DFT results

parallel bilayer of ZrSe2 on GaSe with its upper layer shifted 5/6 of the cell's long diagonal from AbbA AbC stacking, sites lettered from the bottom, anions in capitals, strained to a common lattice, AbbA BcA is at 1/3 | r2SCAN+rVV10 (remark: not checked against measurements) | energy relative to AbbA BcA stacking 49.95 meV per unit cell | interlayer spacing between the facing atomic planes 3.553 Å | electrostatic potential step (vacuum above minus below) -108.8 mV